Computed values

crystal  space group  theory  bulk elastic modulus [GPa]
ordered K2ZnGe0.5Si0.5  No. 38  r2SCAN  19
HfCa6S8  No. 225  r2SCAN  55
Bi3CuNd5  No. 193  r²SCAN+rVV10  63
Sr2Rh3IrGe4  P-4m2  r2SCAN  94
Ti3Nb2B6  Cmmm  r2SCAN  248
Sc3InO2  Pmmn  r2SCAN  80
MgCa4Sr3  No. 123  r2SCAN  16
Al2Sr3Ge4  No. 12  r2SCAN  47
CrZnBaF7  No. 14  r²SCAN+U  67
Ga2Ca  No. 194  r2SCAN  55
Ti2Pd9Bi  P4/mmm  r2SCAN  170
Ir5Ti3  No. 65  r2SCAN  276
InZr3Hf4  No. 71  r2SCAN  103
Ba3O2S  No. 164  r2SCAN  61
HfZnBa2Te5  No. 36  r²SCAN+rVV10  35
GaCoSr2N  No. 123  r2SCAN  59